MoC in P-6m2, solute Mg atoms, rich limits set by the pure elements or spontaneous vacancies, ignoring other compounds | r2SCAN meta-GGA (remark: this method missed its lab check) | equilibrium activation energy of diffusion by Mo vacancies, from its most stable site (Mo-rich) 8.39 eV | equilibrium activation energy of diffusion by Mo vacancies, from its most stable site (C-rich) 7.96 eV